Within r²SCAN, the (100) surface plane of Au2ZnAl2 (Pmmn) (10.7 Å film) is found to have a density of states within about 0.2 eV of the Fermi level of 0.285 states/eV per atom.
Within r²SCAN+SOC, the (010) surface plane of IrPdSi2 (Pmc21) (6.1 Å film) is found to have a density of states within about 0.2 eV of the Fermi level of 0.259 states/eV per atom.
Within r²SCAN, TmZnSn2 (P4/nmm) is found to have a density of states within about 0.2 eV of the Fermi level of 1.054 states/eV per atom, a spin polarisation near the Fermi level of -57.55 % and a largest spin moment on one atom of 1.518 μB.
The (101) surface plane of SrCu4Ga4 (I4/m) (7.9 Å film) was studied in HISS, where its density of states within about 0.2 eV of the Fermi level equals 0.319 states/eV per atom.
The (110) surface plane of V4CrMn (P4/mmm) (6.1 Å film) was studied in LDA, where its density of states within about 0.2 eV of the Fermi level equals 1.469 states/eV per atom.
Within r²SCAN, the (110) surface plane of PdNiSb (F-43m) (10.4 Å film) is found to have a density of states within about 0.2 eV of the Fermi level of 0.699 states/eV per atom.
Within r²SCAN, the (110) surface plane of NbIr8 (I4/mmm) (17.4 Å film) is found to have a density of states within about 0.2 eV of the Fermi level of 0.966 states/eV per atom.
The (010) surface plane of V5Ge (Cmmm) (18.4 Å film) was studied in HSEsol+SOC, where its density of states within about 0.2 eV of the Fermi level equals 0.553 states/eV per atom.
Within r²SCAN, IrRh2Ni2Al5 (R3m) is found to have a density of states within about 0.2 eV of the Fermi level of 0.432 states/eV per atom.
The (100) surface of LaIr2GeSi (I4mm) (12.4 Å film) was studied in r²SCAN+SOC, where its density of states within about 0.2 eV of the Fermi level equals 0.400 states/eV per atom.
The (110) surface plane of MoRu2Al (P4/mmm) (6.3 Å film) was studied in r²SCAN, where its density of states within about 0.2 eV of the Fermi level equals 0.828 states/eV per atom.
The (10-10) surface plane of Hf2ZrMo3N6 (P-62m) (4.4 Å film) was studied in HSE06, where its density of states within about 0.2 eV of the Fermi level equals 0.372 states/eV per atom.
Within PBEsol, the (10-11) surface plane of Ru4Rh (P-3m1) (9.3 Å film) is found to have a density of states within about 0.2 eV of the Fermi level of 1.287 states/eV per atom.
The (100) surface plane of LaNiGe3 (I4mm) (4.4 Å film) was studied in HISS, where its density of states within about 0.2 eV of the Fermi level equals 0.343 states/eV per atom.
Within r²SCAN+rVV10, the (100) surface plane of nickel disulfide (NiS2) (Pnnm) (18.1 Å film) is found to have a density of states within about 0.2 eV of the Fermi level of 0.711 states/eV per atom.
The (0001) surface plane of RhPt2Al4 (R-3m) (13.7 Å film) was studied in PBEsol, where its density of states within about 0.2 eV of the Fermi level equals 0.129 states/eV per atom.
A (110)-oriented film of TiNb (about 14 Å thick, with Zn for the outermost Nb) was studied in HSE06, where its density of states within about 0.2 eV of the Fermi level equals 1.125 states/eV per atom.
The (100) surface of Ca6ZnAl (I4/mmm) (13.2 Å film) was studied in r²SCAN (remark: doubtful), where its density of states within about 0.2 eV of the Fermi level equals 0.890 states/eV per atom.
The (100) surface plane of CaNiSb2 (P4/nmm) (8.6 Å film) was studied in HISS (remark: doubtful), where its density of states within about 0.2 eV of the Fermi level equals 0.210 states/eV per atom.
Within PBEsol, the (10-10) surface plane of Nb2Cu3Al (P63/mmc) (8.5 Å film) is found to have a density of states within about 0.2 eV of the Fermi level of 0.949 states/eV per atom and a largest spin moment on one atom of 0.000 μB.
The (010) surface of La2Mn2CGe2 (C2/m) (10.2 Å film) was studied in r²SCAN, where its density of states within about 0.2 eV of the Fermi level equals 0.601 states/eV per atom, its spin polarisation near the Fermi level equals 0.20 % and its largest spin moment on one atom equals 3.273 μB.
Within HISS, Ca2Ag (I4/mmm) is found to have a density of states within about 0.2 eV of the Fermi level of 0.697 states/eV per atom and a mean Fermi velocity of 5.721 10⁵ m/s.
PdAu2Cu2Zn2 (C2/m) was studied in r²SCAN+SOC, where its density of states within about 0.2 eV of the Fermi level equals 0.286 states/eV per atom.
The (110) surface of Au5Ag4Zn4 (I4/m) (14.2 Å film) was studied in PBEsol, where its density of states within about 0.2 eV of the Fermi level equals 0.311 states/eV per atom.